Calculated properties

Task: estimate the LDA result for the V_{Si}× defect (site 4 of 6) in SnSi₆Ge₇ (#8) (relative to the pure elements, supercell of 42 atoms) (remark: doubtful: it includes the strain energy of another functional's geometry).
Answer: defect formation energy 2.53 eV

Q: What does HSE06 give for a (010)-oriented surface of Ba₂SiO₂S₂ (#11) (12.1 Å slab)?
A: The surface energy is 0.44 J/m2.

Q: What does HSE06+D3 give for GaAlS2Se (Cmc21)?
A: The density is 3.750 g/cm³, the mean distance to the nearest neighbour is 2.291 Å, the lattice constant a is 3.701 Å, the lattice constant b is 19.28 Å, the lattice constant c is 5.955 Å and the mean distance from Ga to its 6 nearest neighbours is 2.512 Å.

Q: What does r²SCAN give for Rb substituting for K in K3Ir2O6 (R-3) (1 in 12)?
A: The lattice constant a is 10.86 Å, the lattice constant c is 10.60 Å, the mean distance from the doped site to its 6 nearest neighbours is 2.799 Å and the change in volume per atom is 0.851 %.

Task: estimate the HSE06 result for the V_{Cu}× defect (next to 4 Cu, 4 Pd and 4 Pt) in Pt₂PdCu₃ (#123) (periodic cell with 54 atoms).
Answer: density of states within about 0.4 eV of the Fermi level 0.482 states/eV per atom

Q: What does HISS give for a (110) film of La₄Sc (~8 Å thick ({100} of the parent cubic lattice))?
A: The calculated band gap is 0.00 eV.

Task: estimate the HSE06 result for a (010)-oriented surface of ordered In₀.₄Ga₀.₆As₀.₂Sb₀.₈ (#44) (4.4 Å slab).
Answer: ionization energy 5.06 eV

Task: estimate the r2SCAN+D3(BJ) result for Cu₁₁Al (#189).
Answer: volume 11.4 Å³/atom

Q: What does PET-OMat-S (machine-learned potential) give for TaNb₂C₂ (#166) (remark: without LO-TO splitting)?
A: The top optical phonon is 619 cm-1.

Q: What does PET-MAD-S 1.6 (machine-learned potential) give for the Cᵢ× defect in Sn₂Ge₅C (#6) (relative to the pure elements, supercell of 32 atoms)?
A: The defect formation energy is 1.65 eV.

Task: estimate the PET-MAD-S 1.6 (machine-learned potential) result for Rb₂WBr₆ (#225).
Answer: energy of formation -1.32 eV/atom
In the lab, it shows a formation enthalpy of -1106 kJ/mol (single crystal, 298 K).

Task: estimate the LDA result for ordered SrPb₂I₂.₅Br₃.₅ (#6) (remark: doubtful: it includes the strain energy of another functional's geometry).
Answer: energy of formation -1.42 eV/atom